Compound  Space group  Case  Method  Remark  Result
Mn2FeCo  Pmm2  -  r²SCAN  doubtful  mean density of states in a window of roughly ±0.2 eV centred on E_F 1.088 states/eV per atom; average electron speed at the Fermi level 2.832 10⁵ m/s
LiZn3B  P6/mmm  pressurized to 3 GPa  GGA-PBE  doubtful  mean density of states in a window of roughly ±0.2 eV centred on E_F 0.240 states/eV per atom
InIO3  P6322  on the lattice of LiIO3  GGA-PBE  -  mean density of states in a window of roughly ±0.2 eV centred on E_F 0.292 states/eV per atom
Ti2Ir3Pt3B2  P4mm  at 3 GPa  GGA-PBE  -  mean density of states in a window of roughly ±0.2 eV centred on E_F 0.500 states/eV per atom
TiNiAl2  Pmc21  +3% biaxial strain in the (100) plane, other dimensions held  r²SCAN  -  mean density of states in a window of roughly ±0.2 eV centred on E_F 0.765 states/eV per atom
beta-tin Ge  I41/amd  -  revPBE+D3(BJ)  -  mean density of states in a window of roughly ±0.2 eV centred on E_F 0.383 states/eV per atom; average electron speed at the Fermi level 13.64 10⁵ m/s
Ti2ZrCN2  P3m1  +2% [1-100] uniaxial strain  r²SCAN  -  mean density of states in a window of roughly ±0.2 eV centred on E_F 0.373 states/eV per atom; strain-induced change in total energy 5.535 meV per atom; axial stress under uniaxial loading (tensile positive) 8.356 GPa
Mn3Co3Pt2  P4mm  +2.4% [110] uniaxial strain  GGA-PBE  not the ground state  mean density of states in a window of roughly ±0.2 eV centred on E_F 0.973 states/eV per atom; spin polarization near the Fermi level -38.47 %; largest on-site spin moment 3.501 Bohr magnetons; strain-induced change in total energy 3.951 meV per atom; axial stress under uniaxial loading (tensile positive) 3.201 GPa
Ni2AuGe  Fm-3m  -  PW91  -  mean density of states in a window of roughly ±0.2 eV centred on E_F 0.591 states/eV per atom; average electron speed at the Fermi level 5.775 10⁵ m/s
WSeO6  P4mm  with the lattice vectors of WMoO6  GGA-PBE  -  mean density of states in a window of roughly ±0.2 eV centred on E_F 0.382 states/eV per atom
BaGa2H2  P-3m1  -  WC  -  mean density of states in a window of roughly ±0.2 eV centred on E_F 0.062 states/eV per atom
AgTiAl2  P-6m2  with the lattice vectors of AgCuAl2  GGA-PBEsol  -  mean density of states in a window of roughly ±0.2 eV centred on E_F 0.533 states/eV per atom; average electron speed at the Fermi level 3.907 10⁵ m/s
bcc tungsten  -  biaxially strained by -2% in the (001) plane  GGA-PBE  -  mean density of states in a window of roughly ±0.2 eV centred on E_F 0.453 states/eV per atom; average electron speed at the Fermi level 8.184 10⁵ m/s; average in-plane stress (tensile positive) -11.71 GPa
InGaNAs  R3m  at 8 GPa  GGA-PBE  -  mean density of states in a window of roughly ±0.2 eV centred on E_F 0.093 states/eV per atom
cadmium silicon arsenide  R3m  -  GGA-PBEsol  -  mean density of states in a window of roughly ±0.2 eV centred on E_F 0.294 states/eV per atom
TaWSe4  P-6m2  -  DFT-LDA  -  mean density of states in a window of roughly ±0.2 eV centred on E_F 0.424 states/eV per atom
NbW2S5Se  -  sheet, +1.5% uniaxial strain along the shortest lattice vector  rev-vdW-DF2  -  mean density of states in a window of roughly ±0.2 eV centred on E_F 0.326 states/eV per atom; strain-induced change in total energy 2.550 meV per atom; 2D uniaxial stress σ (positive in tension) 1.796 N/m
ordered HgSe0.5Te0.5  R-3m  -  GGA-PBE  -  mean density of states in a window of roughly ±0.2 eV centred on E_F 0.604 states/eV per atom; average electron speed at the Fermi level 6.068 10⁵ m/s
TaSi4C5  P3m1  biaxially strained by +0.75% in the (0001) plane  r²SCAN  -  mean density of states in a window of roughly ±0.2 eV centred on E_F 0.246 states/eV per atom; strain-induced change in total energy 2.009 meV per atom; average in-plane stress (tensile positive) 3.970 GPa
L11 NiCu  -  biaxially strained by -2% in the (0001) plane  WC  doubtful  mean density of states in a window of roughly ±0.2 eV centred on E_F 0.787 states/eV per atom
BaWSb2  I4/mmm  with the lattice vectors of BaCrSb2  r²SCAN  doubtful  mean density of states in a window of roughly ±0.2 eV centred on E_F 0.354 states/eV per atom
In2AsN  P-4m2  biaxially strained by -3% in the (001) plane  PBE+D3(BJ)  -  mean density of states in a window of roughly ±0.2 eV centred on E_F 0.204 states/eV per atom; average electron speed at the Fermi level 3.172 10⁵ m/s
In3PSb2  P3m1  -  revPBE  -  mean density of states in a window of roughly ±0.2 eV centred on E_F 0.048 states/eV per atom
Be2Si  Fm-3m  -  GGA-PBE  -  mean density of states in a window of roughly ±0.2 eV centred on E_F 0.138 states/eV per atom